[MS-PBEl] orthorhombic Y2AgGe in #38, constrained to the Y2AgSi lattice: electronic DOS in a window of about ±0.2 eV centered on the Fermi energy = 0.649 states/eV per atom, mean Fermi velocity ⟨vF⟩ = 2.829 10⁵ m/s
[AM05] Mn2FeIn in P4/mmm: electronic DOS in a window of about ±0.2 eV centered on the Fermi energy = 1.060 states/eV per atom, mean Fermi velocity ⟨vF⟩ = 2.245 10⁵ m/s, degree of spin polarisation around EF = 19.90 %, largest atomic spin magnetic moment = 2.663 μ_B
[AM05] cubic TiNiCuAl in #216, at 12 GPa: electronic DOS in a window of about ±0.2 eV centered on the Fermi energy = 0.479 states/eV per atom, mean Fermi velocity ⟨vF⟩ = 3.184 10⁵ m/s
[DFT (r2SCAN)] Sr4NiAu in P4/mmm: electronic DOS in a window of about ±0.2 eV centered on the Fermi energy = 0.644 states/eV per atom
[hybrid DFT (HSE06)] cubic Cd2ScZn in #216: electronic DOS in a window of about ±0.2 eV centered on the Fermi energy = 0.302 states/eV per atom, mean Fermi velocity ⟨vF⟩ = 8.439 10⁵ m/s
[DFT-LDA] tetragonal Nb2VRh in #123: electronic DOS in a window of about ±0.2 eV centered on the Fermi energy = 0.867 states/eV per atom, mean Fermi velocity ⟨vF⟩ = 2.969 10⁵ m/s
[DFT (PBEsol)] orthorhombic palladium diantimonide in #58: electronic DOS in a window of about ±0.2 eV centered on the Fermi energy = 0.382 states/eV per atom
[MS1] trigonal Ta2CO in #156, constrained to the Ta2CN lattice: electronic DOS in a window of about ±0.2 eV centered on the Fermi energy = 0.155 states/eV per atom, mean Fermi velocity ⟨vF⟩ = 4.030 10⁵ m/s
[DFT (PBEsol)] cubic CaAg2Sn in #225: electronic DOS in a window of about ±0.2 eV centered on the Fermi energy = 0.235 states/eV per atom, Drude ħω_p (rms average over x, y and z) = 5.049 eV, direction-averaged ρλ = 18.42 10⁻¹⁶ Ω m²
[DFT (PBEsol)] tetragonal VTl2F4 in #139: electronic DOS in a window of about ±0.2 eV centered on the Fermi energy = 0.505 states/eV per atom, degree of spin polarisation around EF = 73.33 %, largest atomic spin magnetic moment = 2.073 μ_B
[OFR2] trigonal Ti3TaGa2C2 in #156: electronic DOS in a window of about ±0.2 eV centered on the Fermi energy = 0.372 states/eV per atom
[DFT (PBEsol)] tetragonal Hf4FeNi in #123, constrained to the Ti4FeNi lattice: electronic DOS in a window of about ±0.2 eV centered on the Fermi energy = 0.809 states/eV per atom
[DFT-LDA] BaZrP2 in R-3m: electronic DOS in a window of about ±0.2 eV centered on the Fermi energy = 0.203 states/eV per atom, mean Fermi velocity ⟨vF⟩ = 5.499 10⁵ m/s
[vdW-DF-C09] rhombohedral Sb2B3P4As in #160: electronic DOS in a window of about ±0.2 eV centered on the Fermi energy = 0.278 states/eV per atom
[DFT (PBEsol)] orthorhombic WRh in #51, biaxial ε∥ = +1.2%, (010) plane: electronic DOS in a window of about ±0.2 eV centered on the Fermi energy = 0.725 states/eV per atom, mean Fermi velocity ⟨vF⟩ = 5.273 10⁵ m/s, strain energy Es = 8.689 meV/atom, average in-plane stress (tensile positive) = 8.035 GPa
[hybrid DFT (HSE06)] tetragonal TiIrGa5 in #123: electronic DOS in a window of about ±0.2 eV centered on the Fermi energy = 0.345 states/eV per atom